Computed values

BaW2O6 (barium tungsten oxide) (P-31m) by PBEsol → ΔHf -2.32 eV per atom